First-principles data

Formula	Space group	Case	Theory	Surface energy [J m-2]
tetragonal In₅As₃Sb₂	I4̄m2, No. 119	(100) surface plane, 4.4 Å film	DFT-PBEsol	0.42